compound	space group	case	method	remark	result
monoclinic (P21/c) ZrO2 with La on 12.5% of the cation sites and compensating vacancies on 3.12% of the O sites, with the dopants filling adjacent cation planes in turn, normal to the polar phase's c axis	-	stress-free, Zr28La4O62 cell	r²SCAN+rVV10	-	mass density 5.885 g/cc; effective phonon frequency of the polar modes 313 cm^-1
gaseous Ta((CH3)3CN)(N(CH3)2)3	-	10 Pa in N<sub>2</sub> carrier gas at 100 Pa	unimolecular rate theory on PBE0-D3(BJ)	the same calculation in ωB97M-V missed its lab check on main-group rates	log10 of the total unimolecular decomposition rate constant in s⁻¹ at 100 °C, one-step channels -14.3; log10 of the total unimolecular decomposition rate constant in s⁻¹ at 200 °C, one-step channels -8.4; log10 of the total unimolecular decomposition rate constant in s⁻¹ at 300 °C, one-step channels -4.2; log10 of the total unimolecular decomposition rate constant in s⁻¹ at 400 °C, one-step channels -0.8; temperature needed for one-step unimolecular decomposition at a total rate of 0.01 s⁻¹ 360 °C
clean Cu(110) surface after uptake of 16.7 O atoms/nm²	-	removal of one surface atom as Cu(g), surface area of 0.72 nm² per cell	r²SCAN+rVV10	not checked against measurements; a rebuilt layer, which a real surface needn't reach; an upper bound; r2SCAN+rVV10's magnetism here may be an artefact	energy required for removal at the least strongly held site found, any ligands being taken from the surface 4.40 eV
Cu<sub>2</sub>O(100) with a bridging OH density of 5.6 nm⁻², as a model of the native oxide on Cu	-	reaction Hf(NMe2)4 → Hf(NMe2)3* + NMe2* (Hf(NMe2)4 = tetrakis(dimethylamido)hafnium) at a full inhibitor layer of acetylacetone (enol) (bound by Hacac + OH* → C5H7O2* + H2O; 2.8 per nm²), at a gas pressure of 10 Pa, in a 1.43 nm² simulation cell	transition-state theory on optB88-vdW//r²SCAN+rVV10	not checked against measurements; a higher saddle may lie on the way; an unconfirmed saddle; in the adsorbed product the ligand only bridges to the surface; the product can fall back, so it assumes a further step that takes 1 s; with estimated vibrations	log10(r<sub>net</sub> / s⁻¹) per site at 150 °C, competing reactions neglected -40.7; log10(r<sub>net</sub> / s⁻¹) per site at 250 °C, competing reactions neglected -36.5; log10(r<sub>net</sub> / s⁻¹) per site at 350 °C, competing reactions neglected -33.5
SF<sub>6</sub> on Si(100)-(2×1) with each dimer atom capped by a single Cl	-	undissociated, 0.85 molecules/nm²	r²SCAN+rVV10	-	closest nonbonded contact between adsorbate F and surface Cl 3.25 Å; largest change in d(S–F) from the free to the adsorbed molecule 0.002 Å
reaction Ru(EtCp)(dmpd)* → Ru(cyclo[C(CHCH3)CHCHCHCH])(dmpd)* + H* on Ru(0001) precovered with 0.6 (EtCp) per nm²	-	1.59 nm² cell, dmpd: 2,4-dimethylpentadienyl	optB88-vdW//rev-vdW-DF2	the same calculation in rev-vdW-DF2 missed its lab check on clean surfaces' barriers; any barrier to entering the layer is left out	apparent activation energy relative to the gas-phase reactant -0.82 eV
AlTi<sub>2</sub>C	P6<sub>3</sub>/mmc	H<sub>i</sub> migration, slowest axis [001], without tunneling correction	PBEsol + harmonic transition-state theory on rescaled r²SCAN geometries and vibrations	not checked against measurements	log10 of the diffusion coefficient in m²/s at 100 °C -31.8; log10 of the diffusion coefficient in m²/s at 400 °C -19.8; log10 of the diffusion coefficient in m²/s at 800 °C -14.4; effective activation energy of diffusivity, −k<sub>B</sub> d(ln D)/d(1/T), at 400 °C 1.97 eV; common logarithm of the diffusion frequency factor D₀ in m²/s at 400 °C -5.1
amorphous InGaZnO_x (In/Ga/Zn molar ratio 4/2/3)	-	O atom (bonded to 2 In and 2 Zn; 3.49 Å from the defect) at interstitial H (charge +1; as a hydroxyl; nearest metals Zn at 2.5 Å, In at 2.6 Å, Ga at 2.6 Å, In at 3.3 Å and Ga at 3.4 Å)	r2SCAN	not checked against measurements; a learned potential made the glass; includes a lasting rearrangement of the glass; without the cell's charged background, about 0.2 eV higher per unit of positive charge; with the core hole its sign may differ	initial-state O 1s core-level shift (CLS) from the mean O binding energy in the defect-free film 0.09 eV; O 1s binding energy shift in the initial-state approximation, relative to the same atom without the defect -0.06 eV